PBE0 gives Ruddlesden-Popper Sr₂HfO₄ a cell volume per atom of 15.2 A^3/atom. PBE gives Li₂MnBN₄ (I4̄) a cell volume per atom of 9.4 A^3/atom. r2SCAN gives boron arsenide (BAs) (P6₃mc) a net magnetic moment μ of 0.00 μB/atom. r2SCAN+D4 predicts that (SOBr₂)(SO₂Cl₂) (P1) has a mass per unit volume of 2.54 g/cm^3 and a decomposition energy (negative if stable) of 22 meV/atom. HSE06 predicts that NaAg₂PS₄ (I222) has a computed band gap of 1.60 eV. HSE06 predicts that RbTlSe2 (I-4m2) has a computed smallest direct band-gap energy Eg,dir of 1.16 eV. r2SCAN+D4 gives Se₂Br (Cm) a mass per unit volume of 3.87 g/cm^3 and a decomposition energy (negative if stable) of 72 meV/atom. r2SCAN predicts that Ca7Si2Sb2 (R-3m) has a computed band gap of 1.02 eV. PBE predicts that strontium hexaboride (SrB₆) (Pm3̄m) has a formation energy per atom of -0.45 eV/atom. In experiments on SrB6 (Pm-3m), the formation enthalpy is -50.4 kcal/mol (298 K). r2SCAN predicts that MoReRuB (Amm2) has a mass per unit volume of 13.30 g/cm^3, a decomposition energy (negative if stable) of 77 meV/atom, a cohesion energy of 6.64 eV/atom and a DOS at EF of 0.80 per eV per atom. PBEsol gives ZnTh₂HfP₂N₈ (P1) a net magnetic moment μ of 0.00 μB/atom. r2SCAN gives G-phase Mn₆Ni₁₆Si₇ a mass per unit volume of 7.25 g/cm^3. PBEsol gives TiH (P-42m) a net magnetic moment μ of 0.00 μB/atom. PBE0 predicts that niobium oxyphosphate (NbO(PO₄)) (C2) has an electronic band gap at the PBE0 level of 5.41 eV. r2SCAN+rVV10 predicts that Na₂Pb₂Se₃ (C2/c) has a cell volume per atom of 29.7 A^3/atom. HSEsol predicts that actinium phosphide (AcP) (Fm3̄m) has a computed band gap of 0.42 eV. r2SCAN gives PdAu₂Bi₃ (R3̄m) a cell volume per atom of 24.7 A^3/atom. r2SCAN gives Cr₂Ru₂C (P6₃/mmc) a modulus of rigidity (G) of 162 GPa and an E-modulus of 393 GPa. r2SCAN gives Ti₄N₅ (P1̄) a mass per unit volume of 4.71 g/cm^3, a decomposition energy (negative if stable) of 45 meV/atom, a cohesion energy of 6.46 eV/atom and a DOS at EF of 0.21 per eV per atom. PBE predicts that BaSrCr₂Se₄ (Pmmn) has a cell volume per atom of 27.4 A^3/atom. PBEsol predicts that YMgPd₂ (Fm3̄m) (compare: mixture) has a V_PBEsol of 18.48 A^3/atom and an E_form at the PBEsol level of -0.776 eV/atom. G0W0 from r2SCAN predicts that (H₃O)₂NaAl₃F₁₂ (R3̄m) has a computed lowest direct G₀W₀ quasiparticle gap including SOC of 12.86 eV and a computed difference between the direct and fundamental band gaps (G0W0+SOC) of 0.04 eV. r2SCAN+rVV10 predicts that RbLiLa₂S₄ (R3̄m) has a mass per unit volume of 3.90 g/cm^3, a decomposition energy (negative if stable) of 39 meV/atom and a cohesion energy of 5.04 eV/atom. r2SCAN+U gives AgCrF3 (P-1) a net magnetic moment μ of 0.00 μB/atom. r2SCAN gives LaCuO(BO₃) (P6̄) a cell volume per atom of 11.8 A^3/atom. r2SCAN+rVV10 gives HfSeS (P3m1) a computed band gap of 1.00 eV. r2SCAN predicts that Cr₂BeP (P2₁/m) (nonmagnetic calculation) has a formation energy per atom of -0.14 eV/atom. r2SCAN+rVV10 gives NaInS₂ (R3̄m) a net magnetic moment μ of 0.00 μB/atom. r2SCAN gives Zr₆Rh₂Cu (I4/mcm) a cell volume per atom of 19.4 A^3/atom. r2SCAN predicts that YbMgSn (P6̄2m) has a cell volume per atom of 25.8 A^3/atom. r2SCAN+rVV10 predicts that Sc2ZrAs2Se2 (P21/m) has a mass per unit volume of 5.06 g/cm^3, a decomposition energy (negative if stable) of 68 meV/atom, a cohesion energy of 5.29 eV/atom and a DOS at EF of 0.09 per eV per atom. r2SCAN+rVV10 gives CuSe₂Cl₆ (P1̄) a max. atomic moment of 0.41 μB, a Js of 0.00 T and a lowest energy among non-FM spin configurations, referenced to FM of -11 meV per magnetic atom.